DFT results

Crystal	System	Functional	Remark	ΔBE_initial(Cl 2p3/2) vs. Cl bonded to W in WCl6(g) [eV]
amorphous SiO2 surface with OH at an areal density of 4.1 nm⁻²	Cl atom (in Cl4W; bonded to W; one of 4 alike) of the adsorbed product of the step O-H* + O-WCl5* → (O)2WCl4* + HCl (earlier: WCl6 binds at O-H and loses Cl as HCl), coverage 0.69 per nm²	r2SCAN ΔSCF on r2SCAN+rVV10 geometries	not checked against measurements; one small patch, and a learned potential made the glass; the surface is metastable, as it has a lower form; the product may have lower forms	-0.52